orthorhombic SrFe2NAs (space group Cmcm) by DFT (PBEsol) -> density of states within about 0.2 eV of the Fermi energy 0.669 states/eV per atom, Voigt–Reuss–Hill shear modulus 84.48 GPa, VRH Young's modulus 212.8 GPa, isotropic Poisson ratio (VRH) 0.259, aggregate compressional wave velocity VP 6.121 km s⁻¹, isotropic aggregate VS 3.489 km s⁻¹
cubic CrIrGa2 (110) surface (space group Fm-3m), 4.3 Å film by HSE06 hybrid DFT -> density of states within about 0.2 eV of the Fermi energy 0.440 states/eV per atom, spin polarization near the Fermi level -4.34 %, highest spin magnetic moment among all atomic sites 3.915 Bohr magnetons